Task: estimate the DD-PBE0 on HSE06 geometries result for the F–vacancy complex (F_O–V_O) in o-hafnium oxide (Pca2₁) (charge 0, spin 1/2, on the O site with 3 Hf at a mean 2.10 Å and the O site with 4 Hf at a mean 2.18 Å, about C1 symmetry, nucleus: Hf with 5 O at 2.05 to 2.33 Å and 1 F at 2.33 Å, with the most spin) (remark: hardly checked against measurements for such a metal; the electron may be partly the host's own; the orbital term is left out, and may be large; the isotropic part lacks core polarization).
Answer: Hf-177 isotropic HFCC -6.54 MHz and dipolar ¹⁷⁷Hf hyperfine coupling constant T (A∥ = a_iso + 2T) -4.84 MHz